Calculated properties

Formula, Symmetry, Theory, Result
rhombohedral Ir2CaSr7O12, "R32, No. 155", r²SCAN, density 6.38 g/cm^3; formation energy ΔEcp relative to the most competing phases 2 meV atom⁻¹; E_coh per atom 5.40 eV atom⁻¹
monoclinic NbTi2O6, "C2/m, No. 12", r2SCAN+U, density 4.82 g/cm^3; formation energy ΔEcp relative to the most competing phases 25 meV atom⁻¹; density of states at the Fermi level 0.19 per eV per atom
orthorhombic InZnOF3, "Amm2, No. 38", r2SCAN+rVV10, density 5.59 g/cm^3; formation energy ΔEcp relative to the most competing phases 61 meV atom⁻¹; E_coh per atom 4.07 eV atom⁻¹
tetragonal Be7C2N2, "P-4m2, No. 115", r²SCAN, density 2.56 g/cm^3; formation energy ΔEcp relative to the most competing phases 89 meV atom⁻¹; E_coh per atom 5.29 eV atom⁻¹